Simulation summary

rubidium hexafluoroplatinate(IV) [P-3m1], p-type transport by HSE06+SOC (remark: The holes are so heavy that they may hop rather than move in bands, which the calculation assumes) -> S at carrier concentration 1e+18 cm⁻³ and T = 600 K 834 uV/K, S at carrier concentration 1e+19 cm⁻³ and T = 600 K 636 uV/K, S at carrier concentration 1e+20 cm⁻³ and T = 600 K 437 uV/K, S at carrier concentration 1e+21 cm⁻³ and T = 600 K 233 uV/K